First-principles data

Crystal  Space group  System  Theory  Remark  Result
tetragonal YCoBN  P4/nmm, tetragonal  V$_{\mathrm{Y}}^{0}$ defect, 32-atom host supercell  DFT (r2SCAN)  -  density of states within about 0.4 eV of the Fermi level 0.479 states/eV per atom
rhombohedral Ga$_5$N$_4$As  R3m, rhombohedral  -  SOGGA  -  density of states within about 0.4 eV of the Fermi level 0.115 states/eV per atom
monoclinic Au$_3$Ag$_2$Sn$_2$  C2/m, monoclinic  Mg$_{\mathrm{Ag}}$ defect, on 1 of 8 sublattice sites  DFT (PBEsol)  -  density of states within about 0.4 eV of the Fermi level 0.307 states/eV per atom
tetragonal La$_2$RuPt$_3$As$_4$  P-4m2, tetragonal  V$_{\mathrm{La}}^{0}$ defect, 30-atom host supercell  DFT (PBEsol)  -  density of states within about 0.4 eV of the Fermi level 0.562 states/eV per atom
monoclinic Na$_6$CdGe$_2$  C2/m, monoclinic  Na$_{\mathrm{Cd}}^{0}$ defect, 36-atom host supercell  MS-B86bl  doubtful  density of states within about 0.4 eV of the Fermi level 0.276 states/eV per atom
monoclinic Rh$_3$PtGa$_2$  P2/m, monoclinic  V$_{\mathrm{Pt}}^{0}$ defect, 24-atom host supercell  DFT (r2SCAN)  -  density of states within about 0.4 eV of the Fermi level 0.704 states/eV per atom
trigonal MgZrPd  P31m, trigonal  B$_{\mathrm{i}}^{0}$ defect, 27-atom host supercell  DFT (PBEsol)  doubtful: the average over energy may be far from the value at the Fermi level itself, and can even change the other way  density of states within about 0.4 eV of the Fermi level 0.800 states/eV per atom
tetragonal ScCoAl$_5$  P4/mmm, tetragonal  Al$_{\mathrm{Sc}}^{0}$ defect, 28-atom host supercell  hybrid DFT (HSE06)  -  density of states within about 0.4 eV of the Fermi level 0.308 states/eV per atom
Y5Ir3  Cc  Ca substituting for Y (5-fold site), 1 in 20  hybrid DFT (HSE06)  -  density of states within about 0.4 eV of the Fermi level 0.505 states/eV per atom
orthorhombic ordered Ta$_{0.1875}$Nb$_{0.8125}$  Amm2, orthorhombic  Nb$_{\mathrm{Ta}}^{0}$ defect (next to 6 Nb and 2 Ta), 32-atom host supercell  DFT (PBEsol)  -  density of states within about 0.4 eV of the Fermi level 1.401 states/eV per atom
trigonal Au$_3$Ag$_5$In$_4$  P3m1, trigonal  V$_{\mathrm{In}}^{0}$ defect (site 3 of 4), 48-atom host supercell  hybrid DFT (HSE06)  -  density of states within about 0.4 eV of the Fermi level 0.256 states/eV per atom
trigonal HfZrS$_3$Te  P-3m1, trigonal  Cl$_{\mathrm{S}}$ defect (site 3 of 3), on 1 of 18 sublattice sites  DFT (r2SCAN)  -  density of states within about 0.4 eV of the Fermi level 0.274 states/eV per atom
monoclinic Sr$_2$LaCu$_9$  C2/m, monoclinic  V$_{\mathrm{Cu}}^{0}$ defect (site 1 of 3), 36-atom host supercell  hybrid DFT (HSE06)  -  density of states within about 0.4 eV of the Fermi level 0.428 states/eV per atom
monoclinic MoAl$_4$  Cm, monoclinic  -  DFT (PBEsol)  -  density of states within about 0.4 eV of the Fermi level 0.361 states/eV per atom
rhombohedral Hf$_2$ZrFe$_9$  R-3m, rhombohedral  Ti$_{\mathrm{Zr}}$ defect, on 1 of 4 sublattice sites  r²SCAN+rVV10  doubtful  density of states within about 0.4 eV of the Fermi level 0.503 states/eV per atom; spin polarisation near the Fermi level -19.12 %; net spin moment of the cell 71.96 μB; largest spin moment on one atom 2.638 μB
cubic VNi$_7$  Fm-3m, cubic  W$_{\mathrm{V}}$ defect, on 1 of 4 sublattice sites  DFT (r2SCAN)  doubtful  density of states within about 0.4 eV of the Fermi level 1.067 states/eV per atom; spin polarisation near the Fermi level -57.14 %; net spin moment of the cell 8.63 μB; largest spin moment on one atom 0.969 μB
tetragonal La$_2$FeZnC  P4/mmm, tetragonal  Cd$_{\mathrm{Zn}}$ defect, on 1 of 6 sublattice sites  DFT (PBEsol)  doubtful  density of states within about 0.4 eV of the Fermi level 0.719 states/eV per atom; spin polarisation near the Fermi level -1.60 %; net spin moment of the cell 0.424 μB; largest spin moment on one atom 0.920 μB
monoclinic Ti$_7$CN$_6$  C2/m, monoclinic  -  HSEsol  -  density of states within about 0.4 eV of the Fermi level 0.315 states/eV per atom
tetragonal Ti$_3$WZn$_2$  P4/mmm, tetragonal  Ga$_{\mathrm{Zn}}$ defect, on 1 of 8 sublattice sites  hybrid DFT (HSE06)  -  density of states within about 0.4 eV of the Fermi level 0.567 states/eV per atom
La12InSn3  P4/mmm  neutral Sn vacancy (site 2 of 2), 32-atom cell  DFT (PBEsol)  -  density of states within about 0.4 eV of the Fermi level 1.294 states/eV per atom
rhombohedral AlSnS$_2$  R-3m, rhombohedral  -  optB86b-vdW  -  density of states within about 0.4 eV of the Fermi level 0.218 states/eV per atom
USbBi  P4/nmm  -  PBEsol+SOC  -  density of states within about 0.4 eV of the Fermi level 1.703 states/eV per atom; largest spin moment on one atom 1.622 μB; largest orbital moment on one atom, in size 2.819 μB
monoclinic Pd$_6$CuIn$_5$  C2/m, monoclinic  Cu$_{\mathrm{In}}^{0}$ defect (site 3 of 3), 24-atom host supercell  optB88-vdW  -  density of states within about 0.4 eV of the Fermi level 0.378 states/eV per atom
cubic Ti$_4$Co$_{16}$CuNi$_3$  P-43m, cubic  -  DFT (PBEsol)  -  density of states within about 0.4 eV of the Fermi level 1.322 states/eV per atom; spin polarisation near the Fermi level -58.39 %; largest spin moment on one atom 1.308 μB; energy of mixing from TiCo4Cu and TiCo4Ni in the F-43m structure -0.488 meV/atom
tetragonal UPtGa$_5$  P4/mmm, tetragonal  Al$_{\mathrm{Ga}}$ defect (12-fold site), 20% Al-doped  DFT (r2SCAN)  not the ground state; doubtful: the cell isn't fully relaxed  density of states within about 0.4 eV of the Fermi level 0.668 states/eV per atom; spin polarisation near the Fermi level 40.79 %; net spin moment of the cell 2.093 μB; largest spin moment on one atom 2.011 μB
tetragonal RuRh$_5$Ni$_2$  I4/mmm, tetragonal  -  DFT (r2SCAN)  -  density of states within about 0.4 eV of the Fermi level 1.022 states/eV per atom; spin polarisation near the Fermi level -15.82 %; largest spin moment on one atom 1.248 μB
monoclinic La$_8$Bi$_2$As$_3$PTe$_2$  C2/m, monoclinic  -  DFT (PBEsol)  -  density of states within about 0.4 eV of the Fermi level 0.344 states/eV per atom; shear modulus (Hill average) 35.83 GPa; Young's modulus (Hill average) 90.85 GPa; highest zone-centre vibration of the computed cell 222.4 cm⁻¹; energy of mixing from La4BiAs2Te and La4BiP2Te in the P2/m structure 0.914 meV/atom; Poisson's ratio (Hill average) 0.268
tetragonal YbRu$_2$Si$_2$  I4/mmm, tetragonal  V$_{\mathrm{Yb}}^{0}$ defect, 25-atom host supercell  HISS  -  density of states within about 0.4 eV of the Fermi level 0.348 states/eV per atom
monoclinic Au$_3$Ag$_4$Sn$_2$  C2/m, monoclinic  -  DFT (r2SCAN)  -  density of states within about 0.4 eV of the Fermi level 0.298 states/eV per atom
orthorhombic Cu2GeSe3  Imm2  Co substituting for Cu, 25% Co  MGGAC  -  density of states within about 0.4 eV of the Fermi level 0.169 states/eV per atom; spin polarisation near the Fermi level -33.69 %; net spin moment of the cell 2.179 μB; largest spin moment on one atom 2.110 μB
LiTl2TiCl6  R-3  In substituting for Tl, 1 in 8  OFR2  -  density of states within about 0.4 eV of the Fermi level 0.403 states/eV per atom; spin polarisation near the Fermi level 99.95 %; net spin moment of the cell 4 μB; largest spin moment on one atom 0.887 μB
monoclinic Sb$_3$AsTe$_3$  C2/m, monoclinic  V$_{\mathrm{Te}}^{0}$ defect (site 2 of 3), 42-atom host supercell  HSE06+D3(BJ)  -  density of states within about 0.4 eV of the Fermi level 0.188 states/eV per atom